DFT results

[r2SCAN+rVV10] a free-standing (-111) film of 6 cation layers cut from monoclinic (P21/c) HfO2, bare, doped with 2 Gd for Hf and 1 O vacancy per 44 Å² cell, dopants in the second cation layer (remark: this method missed its lab check): energy change on dopant segregation from the film center (negative if energetically preferred) = -0.342 eV per Gd
[r2SCAN on r2SCAN+rVV10 geometries] a free-standing (100) film of 6 cation layers cut from polar orthorhombic (Pca21) ZrO2, polar axis c, 1×2 cell, bare, doped with 2 Gd for Zr and 1 O vacancy per 51 Å² cell, dopants in the outermost cation layer (remark: the same calculation in r2SCAN+rVV10 missed its lab check; the doped film is only metastable; the doped film is only metastable with the dopants in the middle): energy change on dopant segregation from the film center (negative if energetically preferred) = -0.474 eV per Gd
[LDA on r2SCAN+rVV10 geometries] free-standing Hf0.5Zr0.5O2 slab (parent phase: tetragonal P42/nmc, orientation: (101), cation layers: 6), indexed on a 3.6 × 3.6 × 5.2 Å cell, Hf and Zr in alternate planes, bare, doped with 2 Gd for Hf and 1 O vacancy per 45 Å² cell, dopants in the second cation layer (remark: the same calculation in r2SCAN+rVV10 missed its lab check; the doped film is only metastable with the dopants in the middle): energy change on dopant segregation from the film center (negative if energetically preferred) = -0.493 eV per Gd